Task: estimate the rev-vdW-DF2 result for the reaction RuCl* → Ru* + Cl* on Ru/Si-terminated CsCl-type RuSi(110) precovered with 14.4 Si per nm² (0.97 nm² cell) (remark: this method missed its lab check on clean surfaces' barriers; an adsorbed state may be short-lived; the surface itself rearranges).
Answer: E_a from the adsorbed reactant 0.05 eV